When BaSrTiS4 in P21/m is calculated with r2SCAN+rVV10, the mean electron mass is 1.50 electron masses.
When Ru2FeSn in Fm-3m is calculated with r2SCAN, the electrons per atom (filled shells, Sn 5p) is 2.7 and the band centre from the Fermi level (filled shells, Sn 5p) is -4.08 eV.
When NaCu2CmF8 in I422 is calculated with r2SCAN+U, the volume is 13 Å³ per atom.
We ran r2SCAN on BiCuS3 in Pnma and found that its mean Bader basin volume (Bi) is 22.3 Å³, its mean Bader basin volume (Cu) is 14.2 Å³ and its mean Bader basin volume (S) is 25.7 Å³.
We ran r2SCAN on Ca2Pt3CuSn4 in P-4m2 and found that its width of hyperbolic range is 0.00 eV and its mean interband ε2 from 800 to 2500 nm is 32.
We ran HSE06 on Rb5I4Cl in Immm and found that its theoretical least direct gap is 4.90 eV, its theoretical band gap with spin-orbit coupling is 4.59 eV and its theoretical least direct gap with spin-orbit coupling is 4.59 eV.
When La4YC10 in Fmmm is calculated with r2SCAN, the permittivity at 633 nm (ε1) is -5.1 and the permittivity at 633 nm (ε2) is 0.88.
When CdMn3Cl8 in R-3m is calculated with r2SCAN+U+rVV10, the electrons per atom (filled shells, Cd 4d) is 10, the band centre from the valence band top (filled shells, Cd 4d) is -7.25 eV, the electrons per atom (filled shells, Mn 3d) is 5.2, the band centre from the valence band top (filled shells, Mn 3d) is -2.75 eV, the electrons per atom (filled shells, Cl 3p) is 5.6 and the band centre from the valence band top (filled shells, Cl 3p) is -2.45 eV.